crystal  symmetry  system  functional  result  measured
lonsdaleite Ge  -  under uniaxial strain of +1% in the [1-100] direction  MACE-MPA-0 (machine-learned potential)  lowest optical phonon at the zone centre (negative if imaginary) 75.78 cm⁻¹  -
ZnSrBa  F-43m  -  AM05  lowest optical phonon at the zone centre (negative if imaginary) 89.20 cm⁻¹  -
SnGe6Si  I-4  biaxially strained by +3% in the (001) plane, cell otherwise fixed  GFN1-xTB (tight binding)  lowest optical phonon at the zone centre (negative if imaginary) 67.57 cm⁻¹  -
Ga5In3Se5S3  P3m1  pressurized to 3 GPa  HSE06+D3(BJ)  lowest optical phonon at the zone centre (negative if imaginary) 20.90 cm⁻¹  -
Ni5Ge  Cmmm  -  r2SCAN  lowest optical phonon at the zone centre (negative if imaginary) 165.7 cm⁻¹  -
L12 PtFe3  Pm-3m  under biaxial strain of +2.4% in the (110) plane  MACE-MPA-0 (machine-learned potential)  lowest optical phonon at the zone centre (negative if imaginary) 118.8 cm⁻¹  -
Pt3Sn2Pb  R32  -  PET-OMat-S (machine-learned potential)  lowest optical phonon at the zone centre (negative if imaginary) 46.76 cm⁻¹  -
XA-type CoFe2Si  -  -  PBEsol  lowest optical phonon at the zone centre (negative if imaginary) 268.0 cm⁻¹  -
Al4Ga2P3Sb3  P3m1  -  PBEsol  lowest optical phonon at the zone centre (negative if imaginary) 33.79 cm⁻¹; mean lattice thermal conductivity at 300 K 13.98 W/(m K); lattice thermal conductivity across the c axis at 300 K 17.05 W/(m K); mean lattice thermal conductivity at 300 K with a single isotope of each element 14.16 W/(m K)  -
SiGe7  P-4m2  under uniaxial strain of -1% in the [110] direction  PET-OMAD-S (machine-learned potential)  lowest optical phonon at the zone centre (negative if imaginary) 67.11 cm⁻¹  -
Sn2SSeTe2  P3m1  -  r2SCAN+D3(BJ)  lowest optical phonon at the zone centre (negative if imaginary) 24.26 cm⁻¹  -
MoWTa2C4  Amm2  -  PET-OMat-S (machine-learned potential)  lowest optical phonon at the zone centre (negative if imaginary) 143.9 cm⁻¹  -
ZnCdMgS3  R3m  -  r2SCAN  lowest optical phonon at the zone centre (negative if imaginary) 45.00 cm⁻¹  -
zircon (ZrSiO4)  -  under biaxial strain of -1% in the (110) plane  r2SCAN  lowest optical phonon at the zone centre (negative if imaginary) 131.1 cm⁻¹; mean lattice thermal conductivity at 300 K 23.49 W/(m K); lattice thermal conductivity across the c axis at 300 K 22.12 W/(m K); lattice thermal conductivity along the c axis at 300 K 26.22 W/(m K); mean lattice thermal conductivity at 300 K with a single isotope of each element 23.98 W/(m K)  unstrained ZrSiO4 (zircon, I41/amd): thermal conductivity = 5.02 W/(m K) (ceramic, 298 K), thermal conductivity = 0.0401 W/(cm K) (single crystal, in the basal plane, 318.7 K, natural crystal with some impurity), thermal conductivity = 4.05 W/(m K) (single crystal, along c, 311 K, natural mineral, high vacuum apparatus)
In5PSb4  I-4  -  r2SCAN  lowest optical phonon at the zone centre (negative if imaginary) 51.27 cm⁻¹; mean lattice thermal conductivity at 300 K 10.87 W/(m K); lattice thermal conductivity across the c axis at 300 K 11.06 W/(m K); lattice thermal conductivity along the c axis at 300 K 10.50 W/(m K); mean lattice thermal conductivity at 300 K with a single isotope of each element 10.91 W/(m K)  -
Zn3AuPd2  P4/mmm  pressurized to 10 GPa  HISS  lowest optical phonon at the zone centre (negative if imaginary) 74.00 cm⁻¹  -